Calculated properties

When the band of the bend of SiH bonded to three Si (2 modes per cell) at the reacting site after the step N-H* + Hf(NEtMe)4 → N-Hf(NEtMe)3* + HNEtMe on Si(100)-(2×1) surface made up of H–Si–Si–NH2 dimers with all NH2 groups on one side of the row (cell area 1.2 nm²) is calculated with r2SCAN+rVV10 (remark: the product may have lower forms), the harmonic wavenumber (intensity-weighted mean) is 608 cm-1 and the harmonic wavenumber with D in place of H is 452 cm-1.
We ran r2SCAN+rVV10 on Be/Ti co-doped rocksalt GaN with 16.7% Be and 16.7% Ti on the cation sites (zero stress, one Ga32Be8Ti8N48 special quasirandom structure (SQS)) (remark: the same calculation in HSE06 missed its lab check) and found that its calculated band gap (counting any defect levels) is 1.83 eV.
When the recoil ejection of HfF from the surface of rearranged form of amorphous HfO2 with F, then modified (O replaced by 2 F: 3.3 per nm²) (15.9 eV kick of the HfF group as a whole away from the surface along its normal, attached through 6 Hf-F bonds, Hf 1.82 Å below the topmost atom, 1.19 nm² cell at 0 K, one trajectory, fragment = kicked atoms with any co-departing ligands, minus dropped ones) is calculated with r2SCAN molecular dynamics (remark: may be off, as the trajectory didn't conserve energy well; a learned potential made the glass), the force pulling the departing fragment back (at 14.51 fs) is 5.09 eV/Å, the force pulling the departing fragment back (at 26.91 fs) is 7.49 eV/Å, the force pulling the departing fragment back (at 43.34 fs) is 7.76 eV/Å, the force pulling the departing fragment back (at 65.4 fs) is 2.64 eV/Å, the force pulling the departing fragment back (at 89.78 fs) is 2.43 eV/Å and the force pulling the departing fragment back (at 115.8 fs) is -0.48 eV/Å.
We ran rev-vdW-DF2 on r2SCAN+rVV10 geometries on Re adatom on suspended single-layer 1H-MoS2 with a single Nb_Mo substitution (remark: not checked against measurements; assumes that the spin changes freely; a lower state that displaces an atom of the sheet isn't counted) and found that its barrier to pass through the sheet from its deepest site is 2.83 eV.
We ran ωB97M-V//r2SCAN+rVV10 on the ligand transfer F* + Si(CH3)3(NMe2) → NMe2* + SiF(CH3)3, which hands NMe2 to a top Hf atom (originally bonded to 6 F) on amorphous HfF4 (1.39 nm² cell) (remark: not checked against measurements; one site of one small amorphous model) and found that its adsorption energy before reaction (negative if bound) is -1.71 eV, its reaction energy (from the separated reactants to the separated products) is -0.20 eV, its reaction energy (from the separated reactants to the adsorbed products, before desorption) is -1.01 eV and its desorption energy of the gaseous product is 0.82 eV.
We ran PBEsol on the band of the rock of CH2 bonded to C and S (mixed with the rock of CH3 bonded to C; one mode per cell) at the reacting site after the step EtSH → SEt* + H* (EtSH dissociates at a bond to H) on pristine Mo(110) (cell area 1.1 nm²) (remark: not checked against measurements; the product may have lower forms) and found that its infrared intensity (per cell, field normal to the surface) is 0.0 km/mol.
We ran LAK on r2SCAN geometries on a Zn atom (bonded to 3 O at 1.89 to 1.92 Å) in amorphous Ga-Zn mixed oxide with a molar Ga-to-Zn ratio of 1:5 (non-defective cell, melt-quench realization 3) (remark: such values missed their lab check; a learned potential made the glass) and found that its quadrupole coupling C_Q of ⁶⁷Zn is 52.9 MHz.
We ran PBEsol on ZrO2 in the tetragonal P42/nmc structure with Nd replacing 6.25% of the cations, charge-balanced by vacancies on 1.56% of the O sites (in-plane lattice fixed to the polar phase's (001) plane at -2% biaxial strain, most stable orientation of this phase, one Zr30Nd2O63 special quasirandom structure) (remark: not checked against measurements) and found that its mean optical permittivity is 5.53.
When the Li–O complex (Li(Al)–O(N)) in aluminum nitride (AlN) (charge +1, spin 1, about Cs symmetry, nucleus: Al with 4 N at 1.87 to 1.89 Å, 1.89 Å from the atom with the most spin, mean of 2 alike, the higher in isotropic coupling's size of 2 such) is calculated with DD-PBE0 on HSE06 geometries, the quadrupole coupling eQVzz/h of ²⁷Al is 3.77 MHz and the net spin on the atom (in its Voronoi cell) is -0.003 electrons.
When the Zr-O bond-breaking reaction in aqueous etching of Zr silicate by the F⁻ ion (cluster model Zr(OSiH3)2(OH)-OSiH3) (3 additional explicit water molecules, 1 M etchant, pathway in which the metal first binds the incoming group) is calculated with PBE0-D3(BJ)/SMD//B3LYP-D4 (remark: this method missed its lab check; the metal has fewer neighbors than in many solids, so may react far more easily than its film; the metal may hold too few waters; ωB97M-V's barriers on metals are below measured ones; forms with a further bridge, which can be much lower, were left out), the Gibbs energy barrier at 25 °C (largest rise from the reactants or any minimum reached first) is 47.7 kJ/mol and the log10 of the Eyring rate per bond in s⁻¹ (25 °C, 1 mol/L of etchant) is 4.4.
When an H atom (neighbours Ga at 1.57 Å (which has 4 O); nearest O at 2.48 and 2.48 Å) at an O vacancy with one H 2.3 Å away (charge 0; as H on metal; the missing O was bonded to 1 In and 2 Ga; the metals nearest to the vacant site are Ga at 1.7 Å, Ga at 2.0 Å, In at 2.2 Å, Zn at 3.1 Å and Ga at 3.2 Å) in a-In–Ga–Zn–O with cation ratio In:Ga:Zn = 1:4:1 is calculated with r2SCAN (remark: not checked against measurements; a learned potential made the glass; this form is never the stable one in HSE06), the isotropic ¹H hyperfine coupling is 131 MHz, the principal ¹H hyperfine value (smallest in size) is 128 MHz, the principal ¹H hyperfine value (middle in size) is 129 MHz and the principal ¹H hyperfine value (largest in size) is 135 MHz.
When a free-standing 0.62 nm diameter [0001] nanowire of Pt2Al3 (P-3m1) (10 atoms per repeat, as Al6Pt4, 300 K, current along the wire) is calculated with PBEsol + non-self-consistent spin-orbit coupling on rescaled r2SCAN geometries (remark: not checked against measurements), the ballistic conductance (Fermi level shifted by -0.2 eV) is 2.34 G₀, the ballistic conductance (Fermi level shifted by -0.1 eV) is 1.02 G₀, the ballistic conductance (Fermi level shifted by +0.1 eV) is 0.718 G₀ and the ballistic conductance (Fermi level shifted by +0.2 eV) is 1.11 G₀.